| Compound | Symmetry | System | Theory | Remark | Work function [eV] |
|---|---|---|---|---|---|
| tetragonal Nb₃In | P4/mmm | (110) surface plane, 4.8 Å thin film | r²SCAN+SOC | - | 4.6 |
| Sc2AsSe | - | (11-20) film, about 10 Å thick ({110} on the underlying cubic axes) | LDA | - | 3.6 |
| monoclinic W₂ReS₅Se | Cm | 2D form, layer number N = 1 | LDA | doubtful | 4.6 |
| monoclinic Nb₅In₂ | C2/m | (100) surface plane, 9.9 Å thin film | vdW-DF3-opt2 | - | 4.0 |
| Mg₂Ru₂Sn | - | (100) slab, film thickness ~10 Å, plane indexed on the ordered lattice | HISS | doubtful: the cells may be in different spin or electronic states, so their differences needn't come from the stated change | 3.7 |
| tetragonal V₂MoO₆ | P4₂/mnm | (100) surface plane, 9.3 Å thin film | WC | - | 5.5 |
| tetragonal IrPt₈ | I4/mmm | (110) surface plane, 11.7 Å thin film | vdW-DF-cx | - | 5.8 |
| PtNi2Sn4 | R-3m | (0001) surface, 8.9 Å film | r²SCAN+rVV10 | - | 4.0 |
| PdCuZnAl | - | (110) slab, roughly 11 Å in thickness, outermost Al sites occupied by Ga | GGA-PBEsol | - | 4.8 |
| hexagonal Mg₆Y₂Zr | P6/mmm | (101̄0) surface plane, 7.7 Å thin film | r²SCAN | - | 3.8 |
| Ba2Pt6GeAs | R-3m | (11-20) surface, 13.4 Å film | r²SCAN | - | 4.2 |
| RuIrNi2Al4 | R-3m | (11-20) surface, 4.1 Å film | r²SCAN | - | 4.8 |
| tetragonal IrNiSi | P4/nmm | (001) surface plane, 11.9 Å thin film | GGA-PBEsol | - | 5.2 |
| SrMnZrN3 | P21/m | (001) surface, 14.6 Å film | vdW-DF2 | - | 2.6 |
| cubic TiNbMnRu | F4̄3m | (110) surface plane, 4.3 Å thin film | LDA | doubtful | 4.6 |
| tetragonal ScMnPt₂ | I4/mmm | (100) surface plane, 6.1 Å thin film | r²SCAN+rVV10 | - | 4.1 |
| orthorhombic YCoGe₂ | Cmcm | (001) surface plane, 4.1 Å thin film | HSE | - | 4.1 |
| Hf₂IrSi₂ | - | (100) slab, ~8 Å thick, indexed on the ordered crystal's axes, outermost Ir replaced by Ru | vdW-DF2 | - | 4.6 |
| monoclinic Hf₂Co₄Ga₃ | C2/m | (010) surface plane, 8.6 Å thin film | GGA-PBEsol | - | 4.4 |
| tetragonal Th₂Ge | I4/mcm | (101) surface plane, 11.6 Å thin film | GGA-PBEsol | - | 3.1 |
| tetragonal MgTiCuIn | P4mm | (110) surface plane, 4.3 Å thin film | GGA-PBEsol | - | 3.9 |
| tetragonal AgCu₇ | P4/mmm | (110) surface plane, 9.2 Å thin film | GGA-PBEsol | - | 4.5 |
| tetragonal Sc₃Pd₂Cu | P4/mmm | (110) surface plane, 6.9 Å thin film | r²SCAN | - | 3.6 |
| orthorhombic HfTi₇N₄ | Imm2 | (010) surface plane, 6.9 Å thin film | r²SCAN+SOC | - | 3.6 |